When an N atom (in C2H6N; bonded to 2 C, and to Al of the surface) of reacted W(NtBu)2(NMe2)2 (split into C10H24N3W (on Al and N) and C2H6N (on Al)) on bare AlN(10-10) (coverage 0.59 per nm²) is calculated with HSE06 ΔSCF on r²SCAN+rVV10 geometries (remark: its lab check passed, but had no case like this; other products may be lower), the N 1s core ionization energy (relative to the vacuum level of the surface with no adsorbate, calibrated using one experimental peak) is 402.39 eV and the XPS chemical shift of N 1s from the substrate component is 1.27 eV.

We ran r²SCAN on HSE06 geometries on Mg(Al)–Ga(Al) in α-Al₂O₃ (charge +2, spin 3/2, about C1 symmetry, nucleus: Mg with 6 O at 1.89 to 2.22 Å, part of the defect, 3.25 Å from the atom with the most spin) and found that its ²⁵Mg quadrupolar coupling constant CQ is 15.0 MHz and its site spin magnetisation (Voronoi-cell integration) is -0.002 electrons.

When an N atom (bonded to 4 Ga at 1.94 to 2.06 Å; 2.3 Å from the defect's centre; 1.4 Å into the GaN from the interface at the Ga face (0001) of GaN) at interstitial H (charge -1; 2.7 Å into the GaN from the interface at the Ga face (0001) of GaN) in a stack of Al₂O₃/GaN(0001) stack is calculated with DFT-HSE06 (remark: one small model of the interface; the glass has partly ordered), the ground-state N partial charge from intrinsic atomic orbitals is -0.84 e.

When an O atom (neighbours Ga at 1.86 Å (which has 4 O), Zn at 2.15 Å (5 O), In at 2.19 Å (5 O), In at 2.23 Å (6 O); 3.33 Å from the defect) at an O vacancy (charge 0; the missing O was bonded to 2 In and 2 Ga; nearest metals Ga at 1.7 Å, In at 1.9 Å, Ga at 2.6 Å, In at 2.7 Å and Ga at 3.6 Å) in amorphous In-Ga-Zn-O (In:Ga:Zn = 2:3:1) is calculated with LAK with a full core hole on r²SCAN geometries (remark: such values missed their lab check; a learned potential made the glass), the ΔE_onset (O K-edge XAS, relative to the same atom without the defect) is 0.19 eV and the O K-edge absorption centroid shift relative to the same atom without the defect is 0.11 eV.

We ran LDA on r²SCAN+rVV10 geometries on (001)-oriented polar orthorhombic Hf₀.₅Zr₀.₅O₂ (space group Pca2_1) between short-circuited titanium-terminated TiN(111) electrodes (8 cation planes thick, ordered alloy, rock-salt TiN strained to fit the film, single domain, polarization counted from cubic fluorite, with Sn in place of all the outermost cations at its top interface, polarized toward the top interface) (remark: not checked against measurements; an interface reacted; the reference film became distorted at an interface) and found that its change in electron barrier height at the top interface relative to the stoichiometric interface is 1.28 eV.

We ran r²SCAN+rVV10 on the band of the bend of CH bonded to two C and Hf (the 7th highest in wavenumber of 7 such; 2 modes per cell) at the reacting site after the step O-H* + Hf(MeCp)2Me(OMe) → O-Hf(MeCp)Me(OMe)* + MeCpH on SiO₂(101) (α-cristobalite, 4.9 single silanols/nm²) (simulation cell of 1.6 nm²) (remark: such values missed their lab check in r2SCAN+rVV10; the product may have lower forms) and found that its harmonic wavenumber of the lowest mode in the band is 812 cm⁻¹ and its harmonic vibrational frequency of the band's highest mode is 825 cm⁻¹.

We ran optB88-vdW//rev-vdW-DF2 on Al(iPr-amd)Cl2 adsorbed on Al/Co-terminated CoAl(110) (iPr-amd: N,N'-diisopropylacetamidinate) (remark: the same calculation in rev-vdW-DF2 missed its lab check on binding energies; the program warned about an electronic state) and found that its free energy of adsorption with harmonic vibrational contributions at 200 °C and 10 Pa is -0.03 eV and its free energy of adsorption with harmonic vibrational contributions at 300 °C and 10 Pa is 0.30 eV.

We ran ωB97M-V//ωB97X-D3(BJ) on the gas-phase dissociative electron attachment e⁻ + SbH2(NEt2) → SbH(NEt2)⁻ + H (remark: not checked against measurements) and found that its 0 K thermochemical limit for the reaction is 1.49 eV.

When a C atom (in C2H5Zn; bonded to 3 H and C) of the adsorbed product of the step ZnEt2 → ZnEt* + Et* on uncovered (111) face of platinum (surface coverage 0.94 nm⁻²) is calculated with r²SCAN ΔSCF on r²SCAN+rVV10 geometries (remark: its lab check passed, but had no case like this; the program warned about the relaxation's electronic state; the product may have lower forms), the C 1s BE (vs. EF, one-point calibration to experiment) is 283.66 eV.

When an O atom (bonded to 2 In and 1 Ga; 3.79 Å from the defect) at an O vacancy with one H 3.1 Å away (charge -1; as H on metal; the missing O was bonded to 1 Ga and 2 Zn; the metals nearest to the vacant site are Zn at 1.6 Å, Ga at 1.6 Å, Zn at 2.2 Å, Zn at 2.6 Å and In at 3.3 Å) in amorphous In-Ga-Zn oxide (In:Ga:Zn = 2:1:1) is calculated with LAK on r²SCAN geometries (remark: such values missed their lab check; a learned potential made the glass; the structure isn't a minimum in HSE06; it may ionize in a larger cell; metals trap two of the electrons, and in HSE06 such forms are almost never as stable as charge +1), the ¹⁷O quadrupole coupling C_Q (eQV_zz/h) is 4.55 MHz.

When an ordered monolayer of the phosphonic acid C8H19O3P (R-PO(OH)2 → RPO3H* + ½ H2, R = octyl) on uncoated θ-TaN(0001) whose outermost layer is Ta (1-molecule cell, 3.36 molecules/nm²) is calculated with BEEF-vdW on rev-vdW-DF2 geometries (remark: not checked against measurements; the uncoated surface has a lower, rebuilt form; a packing that reacted further is lower, so the layer may not last), the energy change per molecule on reaction of the gas with the uncoated surface (negative if energy is released) is -3.00 eV.

When iridium impurity atoms dissolved in Nb₂N (space group P3̄1m, trigonal) (element-rich limits at μi = μi(pure element) or where a vacancy formation energy reaches zero, other compounds neglected) is calculated with RPBE on r²SCAN geometries (remark: the same calculation in r2SCAN missed its lab check), the equilibrium activation energy Q for diffusion via Nb vacancies in the Nb-rich limit, measured from its lowest-energy site is 4.92 eV and the activation energy for Nb-vacancy-mediated diffusion at equilibrium under N-rich conditions, referenced to the most stable site is 3.71 eV.

When Au on Hf's site in HfZrO4 (space group Pc) (net spin 0 μB at charge -3 and 1 μB at charge -4) is calculated with DD-r²SCAN (remark: it has rearranged away from the named sites; one charge is never the lowest (negative U); the host also self-traps holes; such values missed their lab check), the full width at half maximum of the emission band at 0 K for hole capture at charge -4 is 0.46 eV.

When a free-standing α-Ga₂O₃(101̄0) slab (corundum, R3̄c) with 10 cation layers (planes indexed using lattice constants 5.0, 5.0, 13.4 Å, after adsorption of 3 HF on each face of the 67 Å² cell) is calculated with LDA on r²SCAN+rVV10 geometries (remark: not checked against measurements), the surface energy (mean of both faces, relative to the crystal and free HF at 0 K) is 0.32 J/m2, the energy relative to bulk β (C2/m) and free HF at 0 K is 60.3 meV per cation, the energy of the parent polymorph referenced to bulk β (C2/m) is -6.1 meV per cation and the adsorption energy per HF relative to the bare film (negative if favorable) is -2.153 eV.

We ran r²SCAN+rVV10 on a substrate-free Hf₀.₅Zr₀.₅O₂ film 6 cation layers thick, cut parallel to the (001) plane of the antipolar Pbca crystal (10.0 × 5.2 × 5.1 Å indexing cell, Hf,Zr alternating planes, bare, 2 Y_Hf with 1 V_O per 53 Å² cell, surface-cation-layer dopants) (remark: not checked against measurements; includes a lasting rearrangement of the host) and found that its average effective coordination number of Y is 5.1, its mean distance from Y to its bonded neighbours is 2.242 Å, its mean Bader charge qB of yttrium is 2.22 e, its min. Y–Y pair distance is 4.11 Å, its minimum Y–oxygen vacancy separation is 2.38 Å and its mean bond-vector change far from the dopant atoms is 0.02 Å.

We ran DFT-r2SCAN on a Si dangling bond (backed by three Si, a centre of the Pb family) near the interface of Si₄O₅N₂ on Si(001) (0.9 Å into the Si from interface 1, total charge +1, reaction: Si-H → bare Si + H on a nearby anion) (remark: one path at one site in one model; only H's modes are counted; the same calculation in HSE06 missed its lab check) and found that its ΔE_ZPE‡ (forward, H) is -0.066 eV, its zero-point vibrational energy (ZPVE) correction to the forward barrier height, deuterium case is -0.047 eV, its zero-point vibrational energy correction to the reverse activation barrier, ordinary hydrogen (¹H) is -0.189 eV, its ΔZPE of the reverse barrier with deuterium is -0.133 eV, its zero-point energy contribution to ΔE of reaction, with hydrogen is 0.122 eV and its zero-point energy contribution to ΔE of reaction, with deuterium is 0.087 eV.

We ran PBEsol on r²SCAN geometries on magnesium diffusion by exchange with a vacancy in AlIr (space group Pm3̄m, cubic) (substituting for Al, as a complex with a vacant Al site) (remark: the same calculation in r2SCAN missed its lab check) and found that its extrinsic diffusion activation energy (fixed vacancy concentration) is 2.78 eV.

When Cuᵢ–Y(Hf) in m-HfO₂ (charge -1, spin 1/2, about C1 symmetry, nucleus: Hf with 7 O at 2.04 to 2.26 Å, 4.28 Å from the atom with the most spin) is calculated with r²SCAN on HSE06 geometries (remark: this charge is never the stable one), the site spin magnetisation (Voronoi-cell integration) is 0.021 electrons.

We ran harmonic transition-state theory on RPBE//rev-vdW-DF2 on the reaction TiCpCl3* → TiCpCl2* + Cl* on Al-terminated Al3Ti(110) precovered with 17.1 H per nm² (A = 1.4 nm²) (remark: the layer rearranges into a higher form than its reference, and a lower one may exist; the search may have missed a lower arrangement of the layer; may be too fast, as any rise to the separated fragments isn't counted; the reactant is unbound in this method, so this means little) and found that its log10 of the rate constant of the forward reaction in s⁻¹ at 200 °C is 11.7, its log10 of the rate constant of the forward reaction in s⁻¹ at 300 °C is 11.9 and its log10 of the rate constant of the forward reaction in s⁻¹ at 400 °C is 12.0.

We ran PBE0-D3(BJ)//ωB97X-D3(BJ) on the protolytic elimination of CH₄ from SiI₂(CH₃)₂ + HI to form SiI₃CH₃ in the gas phase (remark: the same calculation in ωB97M-V missed its lab check on activation energies) and found that its enthalpy barrier at 298 K with respect to the free reactants on the singlet potential energy surface is 167.3 kJ/mol.

We ran DFT (LDA) on an antiparallel bilayer of MgCl2 on PtSe2 midway between AbC AcB and AbC BaC stacking (sites lettered from the bottom, anions in capitals, strained to a common lattice) (remark: not checked against measurements) and found that its relative energy ΔE (reference: AbC AcB stacking) is 10.50 meV per unit cell, its vdW gap d_vdW (atomic plane to atomic plane) is 3.166 Å and its dipole potential step (upper vacuum relative to lower vacuum) is 184.0 mV.

When the decomposition of SiIN(CH₃)₂* into SiN(CH₃)₂* and I* over Si/Ti-terminated TiSi₂(131) in the C54 phase (lattice constants ordered a < b < c) is calculated with harmonic transition-state theory on RPBE//rev-vdW-DF2, the lg(k_rev/s⁻¹) at 300 °C, site-normalised, unit coverages is 5.5.

When vanadium at an interstitial site in HfSiO₄ (space group I4₁/amd, tetragonal) (in the lowest-lying minimum on its diffusion path) is calculated with DFT-r2SCAN (remark: not checked against measurements), the defect relaxation volume in charge state +2 at EF = E_VBM is 9.8 Å³ and the Ω_rel for q = +2 with EF at the conduction-band minimum is 17.8 Å³.

We ran DFT-HSE06 on Ge on Si's site next to Se on Si's site in diamond cubic Si (space group Fd-3m) (charge +1, spin 1/2, about C3v symmetry, nucleus: Si with 4 Si at 2.35 to 2.36 Å, 5.78 Å from the atom with the most spin, mean of 3 alike) (remark: probably depends on the cell's size; the isotropic part lacks core polarization) and found that its ²⁹Si Fermi contact term is -16.6 MHz and its ²⁹Si anisotropic hyperfine parameter b (with A∥ = a + 2b) is -0.55 MHz.